According to PBE0-D3(BJ), the gas-phase reaction V(OH)4 → V(OH)3 + OH has a reactant V-O distance to the leaving group of 1.785 angstrom, a total Mayer-Wiberg bond order to the leaving ligand of 0.94, a relaxed bond force constant k_relaxed for the bond that dissociates of 379 N/m, a total Bader charge of the departing ligand in the reactant complex of -0.57 e and an electronic dissociation energy to frozen fragments of 425 kJ/mol.
At the PBE0-D3(BJ) level, the gas-phase reaction VOCl3 → VCl3 + O shows a reactant V-O distance to the leaving group of 1.538 angstrom, a total Mayer-Wiberg bond order to the leaving ligand of 2.14, a relaxed bond force constant k_relaxed for the bond that dissociates of 937 N/m, a total Bader charge of the departing ligand in the reactant complex of -0.65 e and an electronic dissociation energy to frozen fragments of 540 kJ/mol.